Within r2SCAN meta-GGA, orthorhombic Am3LaN4 (Cmmm) is found to have an absorption of a small sphere in water (400 to 700 nm) of 15 μm²/μm³ and an absorption of a small sphere in water (700 to 1350 nm) of 12 μm²/μm³. Within r2SCAN meta-GGA, monoclinic GaCaBa (C2/m) is found to have an absorption of a small sphere in water (400 to 700 nm) of 34 μm²/μm³ and an absorption of a small sphere in water (700 to 1350 nm) of 7.6 μm²/μm³. Zn11In3 (Immm) was studied in r2SCAN meta-GGA, where its absorption of a small sphere in water (400 to 700 nm) equals 4.1 μm²/μm³ and its absorption of a small sphere in water (700 to 1350 nm) equals 0.75 μm²/μm³. AgAu6Ga (Amm2) was studied in r2SCAN meta-GGA, where its absorption of a small sphere in water (400 to 700 nm) equals 26 μm²/μm³ and its absorption of a small sphere in water (700 to 1350 nm) equals 1.9 μm²/μm³. orthorhombic AlGa2RuSc3Ge2 (Amm2) was studied in r2SCAN meta-GGA, where its absorption of a small sphere in water (400 to 700 nm) equals 8.8 μm²/μm³ and its absorption of a small sphere in water (700 to 1350 nm) equals 3.7 μm²/μm³. tetragonal Bi2MgSr (P4/nmm) was studied in r2SCAN+rVV10, where its absorption of a small sphere in water (400 to 700 nm) equals 8.8 μm²/μm³ and its absorption of a small sphere in water (700 to 1350 nm) equals 14 μm²/μm³. Within r2SCAN meta-GGA, La2GeSi3 (Imm2) is found to have an absorption of a small sphere in water (400 to 700 nm) of 17 μm²/μm³ and an absorption of a small sphere in water (700 to 1350 nm) of 5.5 μm²/μm³. orthorhombic Zn10ScCa (Pmmm) was studied in r2SCAN meta-GGA, where its absorption of a small sphere in water (400 to 700 nm) equals 11 μm²/μm³ and its absorption of a small sphere in water (700 to 1350 nm) equals 6.6 μm²/μm³. monoclinic SnLa4PS2 (P2/m) was studied in r2SCAN+rVV10, where its absorption of a small sphere in water (400 to 700 nm) equals 15 μm²/μm³ and its absorption of a small sphere in water (700 to 1350 nm) equals 9.2 μm²/μm³. Within r2SCAN meta-GGA, monoclinic Zn3Au4Cu2 (C2/m) is found to have an absorption of a small sphere in water (400 to 700 nm) of 23 μm²/μm³ and an absorption of a small sphere in water (700 to 1350 nm) of 1.4 μm²/μm³. Within r2SCAN meta-GGA, TaRuAu (I4mm) is found to have an absorption of a small sphere in water (400 to 700 nm) of 6.3 μm²/μm³ and an absorption of a small sphere in water (700 to 1350 nm) of 2.6 μm²/μm³. tetragonal Sc2Y2CSb2 (I4/mmm) was studied in r2SCAN meta-GGA, where its absorption of a small sphere in water (400 to 700 nm) equals 12 μm²/μm³ and its absorption of a small sphere in water (700 to 1350 nm) equals 9.5 μm²/μm³.